DFT results

bare amorphous HfO2 substrate, surface O atom (bonded to H and 2 Hf; donating an H bond to O; 0.2 Å above the adsorbate-free surface's top heavy atom) beside reacted acetylacetone (enol) (split into C5H7O2 (on Hf) and H (on O)), adsorbed at a surface density of 0.84 × 10¹⁴ per cm² by r2SCAN+rVV10 (remark: one small patch, and a learned potential made the glass; other products may be lower) => interatomic distance between bonded O and H atoms 0.97 Å, d_min(O–Hf) 2.13 Å, max. O-Hf bond distance 2.18 Å, length of the hydrogen bond donated to oxygen, measured between H and the acceptor 1.85 Å
hydroxylated (0001) surface of hexagonal La2O3 with 10.0 OH groups per nm², surface O atom (bonded to H and 2 La, and to Al of the adsorbate; 0.2 Å above the adsorbate-free surface's top heavy atom) beside the adsorbed product of the step O-H* + AlCl3 → O-AlCl2* + HCl, adsorbed at a surface density of 0.83 × 10¹⁴ per cm² by r2SCAN+rVV10 (remark: one of several forms of this termination; the surface is metastable, as it has a lower form; the product may have lower forms) => interatomic distance between bonded O and H atoms 0.96 Å, d_min(O–La) 2.64 Å, max. O-La bond distance 2.83 Å, r(O_surf–Al_ads) 1.79 Å